1. interstitial H near the a-Hf0.5Zr0.5O2/a-SiO2 interface, 1.3 Å into the amorphous SiO2 from interface 1, bonded to 1 O at charge +1, bonded to 1 Si at charge -1: HSE06 (remark: one site in one model; a metastable level; the H stays a proton, with its electrons on the stack's own atoms; this method missed its lab check) +1/0 trap level above the valence band edge of amorphous Hf0.5Zr0.5O2 5.16 eV, CTL (+1/0) depth below the a-Hf0.5Zr0.5O2 CBM 0.15 eV, +1/0 trap level above the valence band edge of amorphous SiO2 5.93 eV, CTL (+1/0) depth below the a-SiO2 CBM 1.54 eV